{"formula": "GaInN2", "sg": "P3m1", "case": "neutral In antisite on the Ga site (site 1 of 4), 48-site supercell", "xc": "DFT (LDA)", "mean outward displacement of first-shell atoms from the defect site [Å]": 0.156, "max. displacement of host atoms [Å]": 0.164}
{"formula": "WMoO2S2", "sg": "P-6m2", "case": "neutral W vacancy, 24-atom cell", "xc": "PBE+D3(BJ)", "mean outward displacement of first-shell atoms from the defect site [Å]": -0.081, "max. displacement of host atoms [Å]": 0.087}
{"formula": "Sb4SeS5", "sg": "P1", "case": "neutral Se antisite on the Sb site (site 2 of 4), 30-site supercell", "xc": "PBE+D3(BJ)", "mean outward displacement of first-shell atoms from the defect site [Å]": 0.029, "max. displacement of host atoms [Å]": 0.321}
{"formula": "Ga2TeSe", "sg": "R3m", "case": "neutral Ga vacancy (next to 1 Ga and 3 Te), 28-atom cell", "xc": "PBE+D3(BJ)", "mean outward displacement of first-shell atoms from the defect site [Å]": -0.670, "max. displacement of host atoms [Å]": 1.460}
{"formula": "Al4Se3S", "sg": "P3m1", "case": "neutral vacancy on the Al sublattice (site 3 of 4), 32-site supercell", "xc": "PBE+D3(BJ)", "mean outward displacement of first-shell atoms from the defect site [Å]": -0.668, "max. displacement of host atoms [Å]": 1.224}
{"formula": "BiSbSeTe2", "sg": "P1", "case": "neutral vacancy on the Se sublattice (3-fold site), 30-site supercell", "xc": "PBE+D3(BJ)", "mean outward displacement of first-shell atoms from the defect site [Å]": -0.150, "max. displacement of host atoms [Å]": 0.562}
{"formula": "WNbS2Se2", "sg": "P3m1", "case": "neutral S-on-Se antisite (next to 3 Nb), 24-atom cell", "xc": "PBE+D3(BJ)", "mean outward displacement of first-shell atoms from the defect site [Å]": -0.034, "max. displacement of host atoms [Å]": 0.034}
{"formula": "ZrO2", "sg": "Pca21", "case": "neutral O vacancy (3-fold site), 24-atom cell", "xc": "DFT-PBEsol", "mean outward displacement of first-shell atoms from the defect site [Å]": 0.020, "max. displacement of host atoms [Å]": 0.080}
{"formula": "α-Li3N", "case": "neutral vacancy on the Li sublattice (6-fold site), 32-site supercell", "xc": "DFT-PBEsol", "mean outward displacement of first-shell atoms from the defect site [Å]": -0.211, "max. displacement of host atoms [Å]": 0.537}
{"formula": "Ag5Pb2O6", "sg": "P-31m", "case": "neutral O vacancy, 26-atom cell", "xc": "DFT-r2SCAN", "mean outward displacement of first-shell atoms from the defect site [Å]": -0.227, "max. displacement of host atoms [Å]": 0.519}
{"formula": "PbSnBr2I2", "sg": "R3m", "case": "neutral Br-on-I antisite (next to 3 Sn), 24-atom cell", "xc": "PBE+D3(BJ)", "mean outward displacement of first-shell atoms from the defect site [Å]": -0.041, "max. displacement of host atoms [Å]": 0.056}
{"formula": "SnGe3SSe3", "sg": "R3m", "case": "neutral vacancy on the Se sublattice (site 2 of 3), 32-site supercell", "xc": "DFT-r2SCAN", "mean outward displacement of first-shell atoms from the defect site [Å]": -0.134, "max. displacement of host atoms [Å]": 0.321}
{"formula": "NiCo3GeSi3", "sg": "R3", "case": "neutral vacancy on the Ge sublattice, 32-site supercell", "xc": "DFT-PBEsol", "mean outward displacement of first-shell atoms from the defect site [Å]": -0.042, "max. displacement of host atoms [Å]": 0.144}
{"formula": "HfMoPb2S4", "sg": "P-6m2", "case": "neutral Mo vacancy, 32-atom cell", "xc": "DFT-PBEsol", "mean outward displacement of first-shell atoms from the defect site [Å]": -0.042, "max. displacement of host atoms [Å]": 0.535}
{"formula": "WGeSi", "sg": "I4mm", "case": "neutral Ge antisite on the W site, 27-site supercell", "xc": "DFT-PBEsol", "mean outward displacement of first-shell atoms from the defect site [Å]": 0.055, "max. displacement of host atoms [Å]": 0.070}
{"formula": "Ru4GeSi3", "sg": "R3", "case": "neutral Ge vacancy, 32-atom cell", "xc": "DFT-PBE", "mean outward displacement of first-shell atoms from the defect site [Å]": -0.068, "max. displacement of host atoms [Å]": 0.138}
{"formula": "D022 GaMn3", "case": "neutral vacancy on the Ga sublattice, 32-site supercell", "xc": "DFT-PBEsol", "mean outward displacement of first-shell atoms from the defect site [Å]": -0.071, "max. displacement of host atoms [Å]": 0.084}
{"formula": "Ge5Si3", "sg": "P1", "case": "neutral vacancy on the Ge sublattice (site 4 of 5), 32-site supercell", "xc": "DFT-PBEsol", "mean outward displacement of first-shell atoms from the defect site [Å]": -0.391, "max. displacement of host atoms [Å]": 0.494}
{"formula": "Zn6S5Se", "sg": "P3m1", "case": "neutral vacancy on the S sublattice (site 3 of 5), 36-site supercell", "xc": "DFT-PBE", "mean outward displacement of first-shell atoms from the defect site [Å]": -0.084, "max. displacement of host atoms [Å]": 0.869}
{"formula": "Sn2GeSi", "sg": "P3m1", "case": "neutral vacancy on the Sn sublattice (next to 1 Ge and 3 Si), 32-site supercell", "xc": "DFT (LDA)", "mean outward displacement of first-shell atoms from the defect site [Å]": -0.416, "max. displacement of host atoms [Å]": 0.481}
{"formula": "VNb2N3", "sg": "Pmn21", "case": "neutral vacancy on the Nb sublattice (site 1 of 2), 24-site supercell", "xc": "DFT-PBE", "mean outward displacement of first-shell atoms from the defect site [Å]": 0.079, "max. displacement of host atoms [Å]": 0.134}
{"formula": "rocksalt InN", "case": "neutral vacancy on the N sublattice, 32-site supercell", "xc": "DFT-PBE", "mean outward displacement of first-shell atoms from the defect site [Å]": 0.024, "max. displacement of host atoms [Å]": 0.024}
{"formula": "Al2In3P2As3", "sg": "Cm", "case": "neutral Al antisite on the In site (next to 4 As), 30-site supercell", "xc": "DFT-PBE", "mean outward displacement of first-shell atoms from the defect site [Å]": -0.146, "max. displacement of host atoms [Å]": 0.173}
{"formula": "Bi3SbSeTe5", "sg": "P1", "case": "neutral Se antisite on the Te site (site 2 of 5), 30-site supercell", "xc": "PBE+D3(BJ)", "mean outward displacement of first-shell atoms from the defect site [Å]": -0.084, "max. displacement of host atoms [Å]": 0.109}
{"formula": "WSSe", "sg": "P-6m2", "case": "neutral Se antisite on the S site, 24-site supercell", "xc": "rev-vdW-DF2", "mean outward displacement of first-shell atoms from the defect site [Å]": 0.026, "max. displacement of host atoms [Å]": 0.027}
{"formula": "Nb2CN", "sg": "R-3m", "case": "neutral vacancy on the Nb sublattice, 28-site supercell", "xc": "DFT (LDA)", "mean outward displacement of first-shell atoms from the defect site [Å]": 0.044, "max. displacement of host atoms [Å]": 0.143}
{"formula": "MoWN2", "sg": "P3m1", "case": "neutral vacancy on the Mo sublattice (site 1 of 2), 32-site supercell", "xc": "DFT (LDA)", "mean outward displacement of first-shell atoms from the defect site [Å]": 0.020, "max. displacement of host atoms [Å]": 0.164}
{"formula": "Hf3ZrSe8", "sg": "P2/m", "case": "neutral Se vacancy (site 4 of 4), 24-atom cell", "xc": "PBE+D3(BJ)", "mean outward displacement of first-shell atoms from the defect site [Å]": 0.058, "max. displacement of host atoms [Å]": 0.061}
{"formula": "Ge5C", "sg": "P-62m", "case": "neutral vacancy on the C sublattice, 36-site supercell", "xc": "DFT-PBE", "mean outward displacement of first-shell atoms from the defect site [Å]": 0.341, "max. displacement of host atoms [Å]": 0.341}
{"formula": "Cu2Mn2AsSb", "sg": "P4mm", "case": "neutral As vacancy, 24-atom cell", "xc": "DFT-PBEsol", "mean outward displacement of first-shell atoms from the defect site [Å]": -0.266, "max. displacement of host atoms [Å]": 1.980}
{"formula": "Al8C3Si3", "sg": "P-1", "case": "neutral vacancy on the Si sublattice (8-fold site), 28-site supercell", "xc": "DFT-PBEsol", "mean outward displacement of first-shell atoms from the defect site [Å]": -0.226, "max. displacement of host atoms [Å]": 0.503}
{"formula": "NbGaC2", "sg": "P63mc", "case": "neutral vacancy on the Ga sublattice, 32-site supercell", "xc": "DFT-PBE", "mean outward displacement of first-shell atoms from the defect site [Å]": 0.317, "max. displacement of host atoms [Å]": 0.663}